DFT results

An N atom (bonded to 2 C, and to Si of the surface) of intact adsorbed pyridine on dried a-SiO2 with strained, exposed Si atoms and 1.4 free OH groups per nm² (coverage 0.69 per nm²) was studied in r²SCAN+rVV10 (remark: one small patch, and a learned potential made the glass; the surface is metastable, as it has a lower form), where its N-C bond distance equals 1.34 Å, its bond length between adsorbate N and surface Si equals 1.89 Å and its Δz above the uppermost heavy atom of the adsorbate-free surface equals 0.2 Å.